- B$_7$NP$_6$ [I$\bar{4}$m2]: PET-MAD-S 1.6+D3(BJ) (machine-learned potential) volume 10.7 Å³ per atom
- NiPd$_2$Fe [P4/mmm]: MACE-MPA-0 (machine-learned potential) volume 13.7 Å³ per atom